Calculated properties

Task: estimate the ωB97M-V/SMD//B3LYP-D4 result for Si(OSiH3)(SiH3)2-H + OH⁻ + N(CH3)4⁺ (aq), Si-H bond cleavage (Si native oxide cluster model) (microsolvated by 3 additional H2O, c(preassociated etchant) = 1 mol/L, associative path) (remark: this method missed its lab check; no saddle was found, so a constrained structure stands in for it).
Answer: Gibbs energy of the Si–H cleavage transition state (TS2) at 25 °C measured from the reactants at infinite separation 33.4 kJ mol⁻¹

Q: What does r2SCAN-D4/SMD//B3LYP-D4 give for the aqueous cleavage of the Si-Si bond of SiH(OH)-SiH2 in the ring SiH(OH)(SiH2)5 (a cluster model of amorphous silicon) by F⁻ (3 additional explicit water molecules, 1 M etchant, associative mechanism) (remark: this method missed its lab check; no saddle was found, so a constrained structure stands in for it)?
A: The G_rel of the second TS (Si–Si bond rupture, 25 °C, zero at the isolated reactants) is 45.0 kJ mol⁻¹.

Task: estimate the ωB97M-V/C-PCM//B3LYP-D4 result for Si–Cl bond cleavage in SiH3-Cl by HF2⁻ in aqueous solution (3 additional explicit water molecules, 1 M etchant, associative mechanism) (remark: this method missed its lab check; no saddle was found, so a constrained structure stands in for it).
Answer: Gibbs energy of the Si–Cl cleavage transition state (TS2) at 25 °C measured from the reactants at infinite separation -29.6 kJ mol⁻¹

Q: What does ωB97M-V/SMD//B3LYP-D4 give for rupture of the In–O linkage of In(OH)2(H2O)-OIn(OH)2(H2O) (a molecular model of In2O3) in water on attack by HO2⁻ (whose O–O linkage stays intact) (3 additional explicit waters, etchant concentration 1 mol/L, via initial coordination of the entering group to the metal) (remark: this method missed its lab check; in ωB97M-V/SMD it lies below a neighboring minimum, so is no barrier from that side; includes the metal's uptake of water; the metal may hold too few waters; forms with a further bridge, which can be much lower, were left out)?
A: The ΔG‡(TS2, H transfer) measured from the separated reactants at 25 °C is -72.8 kJ mol⁻¹.

Q: What does ωB97M-V/C-PCM//B3LYP-D4 give for the breaking of the Si-O bond in a cluster model of SiO2, Si(OSiH3)2F-OSiH3, on reaction with F⁻ in the aqueous phase (3 additional explicit water molecules, 1 M etchant, associative mechanism) (remark: this method missed its lab check; no saddle was found, so a constrained structure stands in for it)?
A: The Gibbs energy of the Si–O cleavage transition state (TS2) at 25 °C measured from the reactants at infinite separation is 74.7 kJ mol⁻¹.

Task: estimate the ωB97M-V/C-PCM//B3LYP-D4 result for aqueous-phase scission of the silicon–nitrogen bond in Si(OH)3-N(CH3)SiH3 (a molecular model for SiCN) by H3PO4 (3 additional explicit water molecules, 1 M etchant, associative mechanism) (remark: this method missed its lab check; a structure keeps a stray imaginary mode).
Answer: Gibbs energy of the Si–N cleavage transition state (TS2) at 25 °C measured from the reactants at infinite separation 5.7 kJ mol⁻¹

Q: What does PBE0-D3(BJ)/SMD//B3LYP-D4 give for the aqueous cleavage of the Si-O bond of SiF3-OSi(OH)3 (a cluster model of SiO2) by OH⁻ (2 further explicit waters, etchant at 1 mol/L, associative path) (remark: this method missed its lab check; in ωB97M-V/SMD it lies below a neighboring minimum, so is no barrier from that side)?
A: The ΔG_TS2 relative to the free reactants (Si-O bond forming, T = 25 °C) is -53.0 kJ mol⁻¹.

Task: estimate the r2SCAN-D4/SMD//B3LYP-D4 result for aqueous Si-Ge scission with OH⁻ as the etching species (Si(GeH3)(SiH3)(OH)-GeH3 cluster for SiGe) (3 additional explicit water molecules, 1 M etchant, associative mechanism) (remark: this method missed its lab check; no saddle was found, so a constrained structure stands in for it).
Answer: Gibbs energy of the Si–Ge cleavage transition state (TS2) at 25 °C measured from the reactants at infinite separation 17.1 kJ mol⁻¹

Task: estimate the ωB97M-V/C-PCM//B3LYP-D4 result for the Si–Ge bond-breaking reaction in the etching of SiGe by aqueous HF2⁻ with NH4⁺, modeled by the SiH3-GeH3 cluster (microsolvated by 3 additional H2O, c(preassociated etchant) = 1 mol/L, associative path) (remark: this method missed its lab check; no saddle was found, so a constrained structure stands in for it).
Answer: Gibbs energy of the Si–Ge cleavage transition state (TS2) at 25 °C measured from the reactants at infinite separation 81.5 kJ mol⁻¹

Task: estimate the PBE0-D3(BJ)/SMD//B3LYP-D4 result for the aqueous cleavage of the Ti-N bond of Ti(OOH)(OH)2-NHTi(OH)3 (a cluster model of titanium nitride in peroxide) by HF2⁻ (3 additional explicit waters, etchant concentration 1 mol/L, via initial coordination of the entering group to the metal) (remark: this method missed its lab check; no saddle was found, so a constrained structure stands in for it; a structure keeps a stray imaginary mode; includes the metal's uptake of water; the metal may hold too few waters; forms with a further bridge, which can be much lower, were left out).
Answer: Gibbs energy of the Ti–N cleavage transition state (TS2) at 25 °C measured from the reactants at infinite separation -16.9 kJ mol⁻¹

Task: estimate the PBE0-D3(BJ)/SMD//B3LYP-D4 result for the aqueous cleavage of the Si-Cl bond of Si(SiH3)3-Cl (a cluster model of silicon after a halogen's etch) by F⁻ (6 further explicit waters, etchant at 1 mol/L, associative path) (remark: this method missed its lab check; no saddle was found, so a constrained structure stands in for it).
Answer: Gibbs energy of the Si–Cl cleavage transition state (TS2) at 25 °C measured from the reactants at infinite separation -15.1 kJ mol⁻¹

Task: estimate the LC-ωPBE-D3(BJ)/SMD//B3LYP-D4 result for the hydrolytic splitting of the Ge–Ge bond of the Ge model cluster Ge(GeH3)3-GeH3 in water with the help of H3PO4 (direct mechanism with no adduct intermediate, 3 additional explicit waters, etchant concentration 1 mol/L) (remark: this method missed its lab check; in ωB97M-V/SMD it lies below a neighboring minimum, so is no barrier from that side).
Answer: ΔG‡(TS2, H transfer) measured from the separated reactants at 25 °C 168.1 kJ mol⁻¹

Q: What does ωB97M-V/SMD//B3LYP-D4 give for Si–N bond cleavage in Si(CH3)(NH2)2-NHSiH3 (a cluster model of SiCN) by aqueous F⁻ in the presence of NH4⁺ (microsolvated by 3 additional H2O, c(preassociated etchant) = 1 mol/L, associative path) (remark: this method missed its lab check; in ωB97M-V/SMD it lies below a neighboring minimum, so is no barrier from that side)?
A: The ΔG‡ of TS2 (2 H transfers) measured from the separated reactants at 25 °C is 51.9 kJ mol⁻¹.

Q: What does ωB97M-V/C-PCM//B3LYP-D4 give for the cleavage of the Si-N bond in Si(NH2)(OH)2-NH2 (Si3N4 cluster model) by aqueous F⁻ in the presence of NH4⁺ (microsolvated by 3 additional H2O, c(preassociated etchant) = 1 mol/L, associative path) (remark: this method missed its lab check; in ωB97M-V/SMD it lies below a neighboring minimum, so is no barrier from that side)?
A: The ΔG‡(TS2, H transfer) measured from the separated reactants at 25 °C is 26.7 kJ mol⁻¹.

Task: estimate the ωB97M-V/SMD//B3LYP-D4 result for the aqueous cleavage of the Si-Si bond of SiH-Si at a corner of a ten-atom cage cut from silicon and capped with H, as on a (111) face (a cluster model of silicon) by water (helped by H3PO4) (3 further explicit waters, etchant at 1 mol/L, associative path) (remark: this method missed its lab check; in ωB97M-V/SMD it lies below a neighboring minimum, so is no barrier from that side).
Answer: G_rel of the second TS (Si–Si bond rupture, 25 °C, zero at the isolated reactants) 143.5 kJ mol⁻¹ and Gibbs free energy of TS3 (2 H transfers) relative to the separated reactants at 25 °C 135.2 kJ mol⁻¹

Q: What does DLPNO-CCSD(T)/CBS//B3LYP-D4 plus ωB97M-V/SMD solvation give for the aqueous cleavage of the Si-N bond of Si(NHSiH3)2F-NHSiH3 (a cluster model of silicon nitride) by HF with H3O⁺ (3 further explicit waters, etchant at 1 mol/L, its parts already together, associative path) (remark: this method missed its lab check; in ωB97M-V/SMD it lies below a neighboring minimum, so is no barrier from that side)?
A: The ΔG‡(TS2, H transfer) measured from the separated reactants at 25 °C is -15.8 kJ mol⁻¹.

Q: What does LC-ωPBE-D3(BJ)/SMD//B3LYP-D4 give for the aqueous cleavage of the Si-O bond of Si(CH3)2-O in the ring Si(CH3)2O(SiH2O)3 (a cluster model of a low-k organosilicate) by acid hydrolysis with H3O⁺ (3 additional explicit water molecules, 1 M etchant, associative mechanism) (remark: this method missed its lab check; in ωB97M-V/SMD it lies below a neighboring minimum, so is no barrier from that side; probably too high, as the hydronium must stay beside the bond)?
A: The ΔG(separated reactants → TS2) for Si–O bond cleavage with transfer of hydrogen at 25 °C is 100.6 kJ mol⁻¹.

Q: What does r2SCAN-D4/SMD//B3LYP-D4 give for the aqueous cleavage of the Zr-O bond of Zr(OSiH3)2(OH)-OSiH3 (a cluster model of a silicate of Zr) by H3PO4 (3 further explicit waters, etchant at 1 mol/L, a path on which the metal first binds the new group) (remark: this method missed its lab check; in ωB97M-V/SMD it lies below a neighboring minimum, so is no barrier from that side; includes the metal's uptake of water; the metal may hold too few waters; forms with a further bridge, which can be much lower, were left out)?
A: The ΔG‡(TS2, H transfer) measured from the separated reactants at 25 °C is -55.8 kJ mol⁻¹.

Task: estimate the ωB97M-V/C-PCM//B3LYP-D4 result for the aqueous cleavage of the Ti-N bond of Ti(OH)3-NHTi(OH)3 (a cluster model of the oxidised surface of a nitride of Ti) by NH2OH (by its O) (3 further explicit waters, etchant at 1 mol/L, a path on which the metal first binds the new group) (remark: this method missed its lab check; no saddle was found, so a constrained structure stands in for it; includes the metal's uptake of water; the metal may hold too few waters; forms with a further bridge, which can be much lower, were left out).
Answer: Gibbs energy of the Ti–N cleavage transition state (TS2) at 25 °C measured from the reactants at infinite separation -23.4 kJ mol⁻¹

Task: estimate the LC-ωPBE-D3(BJ)/SMD//B3LYP-D4 result for aqueous-phase scission of the scandium–oxygen bond in ScCl2(H2O)-OSc(OH)2(H2O) (a molecular model for Sc2O3) by H3PO4 (3 additional explicit waters, etchant concentration 1 mol/L, via initial coordination of the entering group to the metal) (remark: this method missed its lab check; in ωB97M-V/SMD it lies below a neighboring minimum, so is no barrier from that side; includes the metal's uptake of water; the metal may hold too few waters; forms with a further bridge, which can be much lower, were left out).
Answer: ΔG‡(TS2, H transfer) measured from the separated reactants at 25 °C -129.3 kJ mol⁻¹

Q: What does DLPNO-CCSD(T)/CBS//B3LYP-D4 plus ωB97M-V/SMD solvation give for the aqueous cleavage of the Si-Si bond of SiH3-SiH3 (a cluster model of silicon) by F⁻ (2 further explicit waters, etchant at 1 mol/L, associative path) (remark: this method missed its lab check; no saddle was found, so a constrained structure stands in for it; in ωB97M-V/SMD it lies below a neighboring minimum, so is no barrier from that side)?
A: The G_rel of the second TS (Si–Si bond rupture, 25 °C, zero at the isolated reactants) is 69.1 kJ mol⁻¹.